First-principles data

ordered Ga0.4Al0.6N (Imm2), at p = 5 GPa | DFT-PBEsol (remark: without LO-TO splitting) | ω_max(Γ): 785 cm^-1